{"compound": "GaInO3 II(10-10) surface", "system": "slab thickness = 11.4 Å", "method": "PBE", "remark": "doubtful: it includes the strain energy of another functional's geometry", "surface energy [J m⁻²]": 0.93}
{"compound": "NiAs-type chromium antimonide(11-20) surface", "space_group": "No. 194", "system": "slab thickness = 4.0 Å", "method": "PBE", "surface energy [J m⁻²]": 0.72}
{"compound": "trigonal Al6SbP2As3(10-10) surface", "space_group": "No. 157", "system": "slab thickness = 12.0 Å", "method": "PBE", "remark": "doubtful: it includes the strain energy of another functional's geometry", "surface energy [J m⁻²]": 0.71}
{"compound": "orthorhombic PtZrSi2(100) surface", "space_group": "No. 31", "system": "slab thickness = 8.2 Å", "method": "BLYP", "remark": "doubtful: it includes the strain energy of another functional's geometry", "surface energy [J m⁻²]": 0.54}
{"compound": "AlSb (aluminum antimonide)", "system": "(110) surface, slab thickness = 6.6 Å", "method": "SCAN", "remark": "doubtful: it includes the strain energy of another functional's geometry", "surface energy [J m⁻²]": 0.72}
{"compound": "orthorhombic SnCuNi2(100) surface", "space_group": "No. 40", "system": "slab thickness = 8.6 Å", "method": "RPBE", "remark": "doubtful: it includes the strain energy of another functional's geometry", "surface energy [J m⁻²]": 1.14}
{"compound": "tetragonal Ni2BaPAs(100) surface", "space_group": "No. 107", "system": "slab thickness = 4.0 Å", "method": "PET-OMat-S (machine-learned potential)", "surface energy [J m⁻²]": 0.60}
{"compound": "MoSn2", "space_group": "P6222", "system": "(0001) surface, 9.8 Å film", "method": "LDA", "surface energy [J m⁻²]": 1.33}